DFT results

PBE predicts that the −2%-strained heterostructure on GaN with the barrier sequence (AlN)_10(GaN)_2, a top contact of TiN and In incorporated in channel plane 4 (remark: planes in order from the GaN) has a two-dimensional carrier density n2D of 23.8 10¹²/cm², a mean energy barrier height of 1.84 eV, a smallest buckling of any nitride plane of 0.60 Å, a depth of the confined electron gas of 8.11 Å and an energy splitting between quantized subbands of 1.15 eV.

DFT (r2SCAN) predicts that Mg2Zr5N8 in Immm has a ΔEf of -1.59 eV/atom.

DFT (r2SCAN) gives OsNbP in Pnma a ΔEf of -0.71 eV/atom.

DFT (PBEsol) predicts that Ni4SmSb in Cmmm has a volume of 15.0 A^3/atom.